First-principles data

crystal & system & method & remark & minimum bond distance r$_{min}$(Rh–Rh) [Å] & length of the longest rhodium–rhodium bond [Å] & Rh–O bond length to the adsorbate [Å] \\
\hline
clean Rh(111) & surface Rh atom (bonded to 9 Rh, and to O of the adsorbate; 0.1 Å above the adsorbate-free surface's top heavy atom; one of 3 alike) beside the adsorbed product of the step OMe* → O* + CH3* (earlier: OMe is adsorbed alone), adsorbate coverage of 1.01 per nm² & r2SCAN+rVV10 & the product may have lower forms & 2.65 & 2.74 & 1.98 \\